Y2GeSiO7 [#8], -0.5% biaxial strain in the (010) plane by PBE => E(ε) − E(0) 0.486 meV per atom, ⟨σ∥⟩ (tension positive) -0.988 GPa
spinel ZnCo2S4, +3% uniaxial strain along [001] by PET-MAD-S 1.6+D3(BJ) (machine-learned potential) => E(ε) − E(0) 5.509 meV per atom, σ (uniaxial, tension positive) 3.880 GPa
W2Se3Te [#156], -1.2% uniaxial strain along [1-100] by rev-vdW-DF2 => E(ε) − E(0) 1.725 meV per atom, σ (uniaxial, tension positive) -2.090 GPa
Al2NP [#156], +1.2% biaxial strain in the (0001) plane by PBEsol => E(ε) − E(0) 3.054 meV per atom, ⟨σ∥⟩ (tension positive) 2.718 GPa
Zn4ZrSb2As2 [#123], +3% biaxial strain in the (001) plane, other dimensions held by PBEsol (remark: doubtful) => E(ε) − E(0) 16.59 meV per atom
Ge2SiN4 [#122], -2% biaxial strain in the (001) plane by MACE-MPA-0 (machine-learned potential) => E(ε) − E(0) 7.597 meV per atom, ⟨σ∥⟩ (tension positive) -5.293 GPa
orthorhombic LaTaO4, +2.4% biaxial strain in the (001) plane by PET-OMAD-S+D3(BJ) (machine-learned potential) => E(ε) − E(0) 12.37 meV per atom, ⟨σ∥⟩ (tension positive) 5.816 GPa
BiSbSe3 [Pnma], -1% uniaxial strain along [010] by PBE+D3(BJ) => E(ε) − E(0) 0.545 meV per atom, σ (uniaxial, tension positive) -0.639 GPa